Simulation summary

compound	case	functional	remark	lowest single-hop barrier (charge 0, the O-O bond passes to another pair of O) [eV]
interstitial O in amorphous InGaZnO4 of low density (5.53 g/cm³)	mean over sites	HISS	a learned potential made the glass; not checked against measurements; it may sooner change its charge at most sites; a lower hop is often missed	1.90